Simulation summary

Crystal  System  Functional  Remark  O 1s binding energy shift in the initial-state approximation, relative to the O mean in the pristine film [eV]  Defect-induced initial-state shift in the O 1s binding energy of the same atom [eV]
amorphous InGaZnO4 (cooled at 3 K/ps)  O atom (bonded to 2 In, 1 Ga and 1 Zn; 3.21 Å from the defect) at an O vacancy holding two H (charge +2; as one H on metal and a hydroxyl; the missing O was bonded to 1 In, 1 Ga and 1 Zn; nearest metals In at 2.0 Å, Ga at 2.0 Å, Zn at 2.5 Å, Zn at 2.9 Å and Ga at 2.9 Å)  DFT-r2SCAN  not checked against measurements; a learned potential made the glass; without the cell's charged background, about 0.2 eV higher per unit of positive charge; with the core hole its sign may differ  0.15  0.22